Simulation summary

Calculations on orthorhombic Ni₄AuCuSn₂ in #38 with SevenNet-l3i5 (machine-learned potential) yield an isotropic shear modulus μ (Hill approximation) of 30.02 GPa, an E_VRH of 84.02 GPa, a νH of 0.400, a vL (polycrystal) of 4.098 km/s, a vt (polycrystal) of 1.676 km/s and an elastic Debye temperature θD of 233.1 K.
With MACE-MPA-0 (machine-learned potential), we obtain for TiMoN2 in P-3m1 (P-3m1 order with 62% unlike pairs) an isotropic shear modulus μ (Hill approximation) of 151.9 GPa, an E_VRH of 396.7 GPa, a max. Γ phonon freq. (computed cell) of 563.0 1/cm, an E − E(Cc ordering) of -18.77 meV atom⁻¹, a νH of 0.306 and a vL (polycrystal) of 8.674 km/s.
Calculations on rhombohedral ordered Sc₀.₄In₀.₄Ga₀.₂N in #160 with PET-OMat-S+D3(BJ) (machine-learned potential) yield an isotropic shear modulus μ (Hill approximation) of 98.13 GPa, an E_VRH of 250.8 GPa, a C11 of 348.9 GPa, a C12 of 132.6 GPa, a C13 of 96.91 GPa and a C33 of 344.4 GPa.
Calculations on Ge3Sn in P-4m2 with GFN1-xTB (tight binding) yield an isotropic shear modulus μ (Hill approximation) of 27.78 GPa, an E_VRH of 73.48 GPa, a C11 of 108.3 GPa, a C12 of 44.01 GPa, a C13 of 55.70 GPa and a C33 of 94.20 GPa.
Calculations on tetragonal Hf₂TiN₂O in #139 with SevenNet-l3i5 (machine-learned potential) yield an isotropic shear modulus μ (Hill approximation) of 83.50 GPa, an E_VRH of 224.9 GPa, a C11 of 325.7 GPa, a C12 of 209.6 GPa, a C13 of 156.9 GPa and a C33 of 525.0 GPa.
With r2SCAN meta-GGA, we obtain for tetragonal GeSi₂ in #119 an isotropic shear modulus μ (Hill approximation) of 66.48 GPa, an E_VRH of 159.4 GPa, a C11 of 185.1 GPa, a C12 of 25.47 GPa and a C13 of 54.61 GPa.
With DFT (PBE), we obtain for rhombohedral ordered Cd₀.₅Hg₀.₅S₀.₅Te₀.₅ in #160 (remark: doubtful) an isotropic shear modulus μ (Hill approximation) of 12.41 GPa, an E_VRH of 33.70 GPa, a C11 of 58.67 GPa, a C12 of 30.39 GPa, a C13 of 26.88 GPa and a C33 of 69.72 GPa.
With SevenNet-0 (machine-learned potential), we obtain for orthorhombic ordered Hf₀.₅Ti₀.₅MoN₂ in #25 an isotropic shear modulus μ (Hill approximation) of 91.46 GPa, an E_VRH of 248.3 GPa, a νH of 0.357, a vL (polycrystal) of 6.629 km/s, a vt (polycrystal) of 3.123 km/s and an elastic Debye temperature θD of 477.9 K.